With r2SCAN meta-GGA, we obtain for the O atom (of those within 4 Å) whose 1s level changes most at an O vacancy holding one H (charge -1; with two electrons trapped on metals) in a-InGaZnO (In:Ga:Zn = 2:1:2) (remark: such values missed their lab check; a learned potential made the glass; most sites may ionize in a larger cell; some sites aren't minima in HSE06; some sites include a lasting rearrangement of the glass; most sites are probably less stable than at charge +1) a mean magnitude of the ¹⁷O quadrupolar coupling constant C_Q over the 3 sites coordinated by 1 In and 2 Zn of 3.51 MHz and a mean magnitude of the ¹⁷O quadrupolar coupling constant C_Q over the 3 sites coordinated by 1 In and 3 Zn of 3.00 MHz.
Calculations on the O atom (of those within 4 Å) whose 1s level changes most at an O vacancy (charge +2) in amorphous In-Ga-Zn oxide (In:Ga:Zn = 3:2:1) with r2SCAN meta-GGA (remark: such values missed their lab check; a learned potential made the glass; some sites aren't minima in HSE06; some sites include a lasting rearrangement of the glass) yield a mean magnitude of the ¹⁷O quadrupolar coupling constant C_Q over 36 sites of 3.92 MHz, a lower end of the range of ¹⁷O C_Q magnitudes across 36 sites of 1.52 MHz, a 36-site maximum of the magnitude of C_Q = eQV_zz/h for O-17 of 6.63 MHz, a SD (1σ) of abs(C_Q) for ¹⁷O over 36 sites of 1.36 MHz, a mean magnitude of the ¹⁷O quadrupolar coupling constant C_Q over the 4 sites coordinated by 2 In and 1 Ga of 4.57 MHz and a size of the quadrupole coupling C_Q of ¹⁷O, mean over the 5 sites where it's bonded to 2 In, 1 Ga and 1 Zn of 3.07 MHz.
With r2SCAN meta-GGA, we obtain for a hydroxyl's O at an O vacancy holding two H (charge +2) in amorphous Ga-Zn oxide (Ga:Zn = 2:1) (remark: such values missed their lab check; a learned potential made the glass; some sites include a lasting rearrangement of the glass) a mean magnitude of the ¹⁷O quadrupolar coupling constant C_Q over 8 sites of 6.06 MHz, a lower end of the range of ¹⁷O C_Q magnitudes across 8 sites of 4.52 MHz, a 8-site maximum of the magnitude of C_Q = eQV_zz/h for O-17 of 7.81 MHz and a SD (1σ) of abs(C_Q) for ¹⁷O over 8 sites of 1.08 MHz.